Simulation summary

According to ωB97M-V//ωB97X-D3(BJ), the gas-phase abstraction Cu(hfac)(vtms) + H → Cu(Si(CH2)(CH3)2(CHCH2))(hfac) + H2 (hfac: hexafluoroacetylacetonate, vtms: vinyltrimethylsilane, SiC5H12) (remark: this method missed its lab check on activation energies) has an enthalpy of activation at 298 K (doublet pathway, from separated reactants) of 37.4 kJ mol⁻¹. According to CCSD(T)//ωB97X-D3(BJ), the gas-phase abstraction pathway from VCl4 + CH3 to VCl3 + CH3Cl (remark: the same calculation in ωB97M-V missed its lab check on activation energies; a large T1 diagnostic; its basis overbinds saddles with such heavy atoms, so the barrier is probably too low) has a 298 K activation enthalpy for the triplet channel measured from the separated-reactant asymptote of 15.3 kJ mol⁻¹. According to PW6B95-D3(BJ)//ωB97X-D3(BJ), the gas-phase proton-transfer reaction Ti(CH3)Cl3 + HI → TiCl3I + CH4 (remark: the same calculation in ωB97M-V missed its lab check on activation energies) has an activation enthalpy ΔH‡ at 298 K for the singlet pathway from isolated reactants of 54.5 kJ mol⁻¹. According to r2SCAN-D4//ωB97X-D3(BJ), the homogeneous gas-phase silylation step Ti(CH3)Cl3 + SiH2Cl2 → Ti(SiHCl2)Cl3 + CH4 (remark: not checked against measurements) has an activation enthalpy ΔH‡ at 298 K for the singlet pathway from isolated reactants of 97.4 kJ mol⁻¹. According to r2SCAN-D4//ωB97X-D3(BJ), the gas-phase proton-transfer reaction TiCl4 + PH3 → Ti(PH2)Cl3 + HCl (remark: the same calculation in ωB97M-V missed its lab check on activation energies) has an activation enthalpy ΔH‡ at 298 K for the singlet pathway from isolated reactants of 137.0 kJ mol⁻¹. At the ωB97M-V//ωB97X-D3(BJ) level, the gas-phase proton-transfer reaction HfCl3I + HI → HfCl2I2 + HCl (remark: this method missed its lab check on activation energies) shows an activation enthalpy ΔH‡ at 298 K for the singlet pathway from isolated reactants of 42.3 kJ mol⁻¹. According to CCSD(T)//ωB97X-D3(BJ), the gas-phase ligand exchange GeH4 + SiH2I2 → GeH3I + SiH3I (remark: not checked against measurements; its basis overbinds saddles with such heavy atoms, so the barrier is probably too low) has an activation enthalpy ΔH‡ at 298 K for the singlet pathway from isolated reactants of 182.3 kJ mol⁻¹. According to CCSD(T)//ωB97X-D3(BJ), the gas-phase proton-transfer reaction InH2F + H2 → InH3 + HF (remark: the same calculation in ωB97M-V missed its lab check on activation energies; its basis overbinds saddles with such heavy atoms, so the barrier is probably too low) has an activation enthalpy ΔH‡ at 298 K for the singlet pathway from isolated reactants of 81.3 kJ mol⁻¹. According to ωB97M-V//ωB97X-D3(BJ), the gas-phase oxidative addition WCp2 + GeH4 → WH(GeH3)Cp2 (remark: this method missed its lab check on activation energies; strong spin-orbit coupling is left out) has a 298 K activation enthalpy for the triplet channel measured from the separated-reactant asymptote of 51.7 kJ mol⁻¹. According to PBE0-D3(BJ)//ωB97X-D3(BJ), the gas-phase protolysis Ti(N(CH3)2)4 + CH3CH(CH3)OH → Ti(CH3CH(CH3)O)(N(CH3)2)3 + HN(CH3)2 (remark: the same calculation in ωB97M-V missed its lab check on activation energies) has an activation enthalpy ΔH‡ at 298 K for the singlet pathway from isolated reactants of -14.4 kJ mol⁻¹. At the ωB97M-V//ωB97X-D3(BJ) level, the gas-phase protolysis Cu(acac)2 + HN(CH3)2 → Cu(N(CH3)2)(acac) + Hacac (Hacac: acetylacetone (enol), acac: acetylacetonate) (remark: this method missed its lab check on activation energies; the saddle lies below the separated products) shows an enthalpy of activation at 298 K (doublet pathway, from separated reactants) of 73.7 kJ mol⁻¹. According to ωB97M-V//ωB97X-D3(BJ), the gas-phase reaction Hf(CH3O)(MeCp)2(CH3) + cyclo[OSiH2OSiH2OSiH2] → Hf(OSiH2OSiH2OSiH2OCH3)(MeCp)2(CH3) (second reactant: a molecular model of a siloxane ring of three Si; surface modeled: silica) (remark: not checked against measurements) has an activation enthalpy ΔH‡ at 298 K for the singlet pathway from isolated reactants of -6.1 kJ mol⁻¹. At the r2SCAN-D4//ωB97X-D3(BJ) level, the gas-phase protolysis Co(EtCp)2 + CH3OH → Co(CH3O)(EtCp) + EtCpH (EtCpH: 1-ethylcyclopentadiene) (remark: the same calculation in ωB97M-V missed its lab check on activation energies; the saddle lies below the separated products) shows a H(TS) − H(separated reactants) at 298 K on the quartet path of 86.0 kJ mol⁻¹. At the ωB97M-V//ωB97X-D3(BJ) level, the gas-phase proton-transfer reaction HfCl4 + CH3SH → Hf(CH3S)Cl3 + HCl (remark: this method missed its lab check on activation energies; the saddle lies below the separated products) shows an activation enthalpy ΔH‡ at 298 K for the singlet pathway from isolated reactants of 61.1 kJ mol⁻¹. According to r2SCAN-D4//ωB97X-D3(BJ), the homogeneous gas-phase silylation step MoCl4 + Si2Cl6 → Mo(SiCl3)Cl3 + SiCl4 (remark: not checked against measurements) has a 298 K activation enthalpy for the triplet channel measured from the separated-reactant asymptote of 170.6 kJ mol⁻¹. According to r2SCAN-D4//ωB97X-D3(BJ), the abstraction reaction Ta(CH3O)5 + F → Ta(CH3O)4(HCHO) + HF in the gas phase (remark: the same calculation in ωB97M-V missed its lab check on activation energies; the saddle lies below the separated products) has an enthalpy of activation at 298 K (doublet pathway, from separated reactants) of -226.5 kJ mol⁻¹. At the PW6B95-D3(BJ)//ωB97X-D3(BJ) level, the gas-phase reaction of RuCl4 with (CH3)3CNH2 to form Ru((CH3)3CNH)Cl3 by proton transfer and HCl elimination (remark: the same calculation in ωB97M-V missed its lab check on activation energies; a ground state's spin is unsure) shows an activation enthalpy ΔH‡ at 298 K for the singlet pathway from isolated reactants of 24.3 kJ mol⁻¹. According to PBE0-D3(BJ)//ωB97X-D3(BJ), the gas-phase addition Mo((CH3)3CN)2Cl2 + H2O → Mo((CH3)3CNH)((CH3)3CN)(OH)Cl2 (remark: not checked against measurements) has an activation enthalpy ΔH‡ at 298 K for the singlet pathway from isolated reactants of 41.0 kJ mol⁻¹. At the r2SCAN-D4//ωB97X-D3(BJ) level, the gas-phase oxidative addition Mo(CH2CHCH2)Cp(CO) + CH4 → MoH(CH2CHCH2)(CH3)Cp(CO) (remark: the same calculation in ωB97M-V missed its lab check on activation energies) shows an activation enthalpy ΔH‡ at 298 K for the singlet pathway from isolated reactants of 25.0 kJ mol⁻¹. According to PW6B95-D3(BJ)//ωB97X-D3(BJ), the insertion channel of the gas-phase SiF2 + WOF4 reaction leading to WO(SiF3)F3 (remark: the same calculation in ωB97M-V missed its lab check on activation energies) has an activation enthalpy ΔH‡ at 298 K for the singlet pathway from isolated reactants of -9.1 kJ mol⁻¹. At the CCSD(T)//ωB97X-D3(BJ) level, the gas-phase proton-transfer reaction GeHF3 + HF → GeF4 + H2 (remark: the same calculation in ωB97M-V missed its lab check on activation energies; its basis overbinds saddles with such heavy atoms, so the barrier is probably too low) shows an activation enthalpy ΔH‡ at 298 K for the singlet pathway from isolated reactants of 163.2 kJ mol⁻¹. At the ωB97M-V//ωB97X-D3(BJ) level, the gas-phase protolysis SiF3NH2 + NH3 → SiF2(NH2)2 + HF (remark: this method missed its lab check on activation energies) shows an activation enthalpy ΔH‡ at 298 K for the singlet pathway from isolated reactants of 81.9 kJ mol⁻¹. At the PW6B95-D3(BJ)//ωB97X-D3(BJ) level, the gas-phase protolysis Pt(CH3O)(MeCp)(CH3)2 + CH3OH → Pt(CH3O)2(MeCp)(CH3) + CH4 (remark: the same calculation in ωB97M-V missed its lab check on activation energies; part of the path wasn't followed, so the barrier may be higher) shows an activation enthalpy ΔH‡ at 298 K for the singlet pathway from isolated reactants of 165.1 kJ mol⁻¹. At the PW6B95-D3(BJ)//ωB97X-D3(BJ) level, the gas-phase oxidative addition Ir(EtCp)(CO) + CH4 → IrH(EtCp)(CH3)(CO) (remark: the same calculation in ωB97M-V missed its lab check on activation energies; strong spin-orbit coupling is left out) shows a 298 K activation enthalpy for the triplet channel measured from the separated-reactant asymptote of 145.9 kJ mol⁻¹.